Computed values

PBEsol on r2SCAN geometries run on Mo(110)/m-HfO2(010)/Mo(110) MIM structure with 5.6 added oxygen atoms per nm², interstitial O (3.8 Å into the monoclinic HfO2(010) from the electrode's outer plane; nearest its centre are O at 0.0 Å, Hf at 2.1 Å and Hf at 2.1 Å) in a stack (remark: atoms' shifts narrowly missed their lab check; one small model of the interface; includes a wider rearrangement of the stack; atoms move off their sites) finished: defect-induced chemical shift of the hafnium 4f binding energy (initial state, one atom, 3rd highest value among 3 environments at 2.1 Å from the defect centre) = -0.13 eV, initial-state Hf 4f BE shift due to the defect for the atom with the 2nd highest of 3 distinct values 2.1 Å from its center = -0.04 eV, defect-induced Hf 4f XPS binding energy shift in the initial-state approximation for the one atom of the highest-valued of 3 types located 2.1 Å from the center of the defect = 0.07 eV, defect-induced O 1s core-level binding-energy shift without final-state effects, for an individual atom 2.5 Å from the defect centre = 0.01 eV, defect-induced O 1s core-level binding-energy shift without final-state effects, for an individual atom 2.6 Å from the defect centre = 0.02 eV, defect-induced O 1s core-level binding-energy shift without final-state effects, for an individual atom 2.7 Å from the defect centre = -0.01 eV